| compound | space group | system | method | result |
|---|---|---|---|---|
| cubic scandia | - | complex of Si replacing Sc and a vacancy on the Sc sublattice (SiSc–VSc) | HSE06 | binding energy E$_{b}$ for Fermi level in the middle of the gap (positive = bound) 1.03 eV; binding energy E$_{b}$ for Fermi level at the conduction band minimum (positive = bound) -0.09 eV; binding energy E$_{b}$ for neutral pair from neutral constituents (positive = bound) 4.57 eV |
| ZnSiAsP | Cc, monoclinic | Nb replacing Si (NbSi) | DD-RSH-CAM | (+/0) defect level above the top of the valence band 0.48 eV; (+/0) defect level below the bottom of the conduction band 1.36 eV; (0/-) defect level above the top of the valence band 1.30 eV; (0/-) defect level below the bottom of the conduction band 0.54 eV |